Computed values

Mn3Pt3Ni2 [P4mm, tetragonal] | DFT (PBEsol) (remark: not the ground state) | calculated band gap 0.00 eV
MnFe2Ni3 [Pmmm, orthorhombic], -3.6% biaxial strain in the (100) plane, other dimensions held | DFT (PBEsol) | calculated band gap 0.00 eV
WMoSeTe3 [P3m1], -3% biaxial strain in the (0001) plane | rev-vdW-DF2 | calculated band gap 0.59 eV
LaZnSn [Ima2, orthorhombic], -1.6% uniaxial strain along [010] | DFT (PBEsol) | calculated band gap 0.00 eV
TaNbN2 [Cm, monoclinic] | DFT (PBE) | calculated band gap 0.00 eV
Ga2AlPAs2 [P3m1, trigonal], +2.4% uniaxial strain along [0001], other dimensions held | PBE0@PBE | calculated band gap 2.03 eV
HfRh3 [Pm-3m] | rev-vdW-DF2 | calculated band gap 0.00 eV [lab value: band gap 0 eV (Cu3Au type, a metal, no gap)]
Pt3Ta2Se8 [Pbam] | PBE0@PBE | calculated band gap 1.93 eV
CSi7 [P-43m, cubic] | r2SCAN+rVV10 | calculated band gap 0.00 eV
CdZnGa4O8 [C2/m, monoclinic] | HSE06@PBE | calculated band gap 2.33 eV
Ru4Ge3Si [R3], -1% biaxial strain in the (0001) plane | mBJ (remark: doubtful: the k-points may have missed a band edge, or a crossing of bands) | calculated band gap 0.17 eV
GeBi2S2Te2 [R3m, rhombohedral] | vdW-DF-cx | calculated band gap 0.46 eV
Al2CS [R3m, rhombohedral] | optB86b-vdW | calculated band gap 0.89 eV
CrTiCN [Cm, monoclinic], +0.75% biaxial strain in the (001) plane | r2SCAN+rVV10 | calculated band gap 0.00 eV
SnSi4 [R3m, rhombohedral], -1.2% biaxial strain in the (0001) plane | DFT (PBEsol) | calculated band gap 0.00 eV
MoO2 [P42/mnm], on the lattice of VO2 | DFT (PBEsol) | calculated band gap 0.00 eV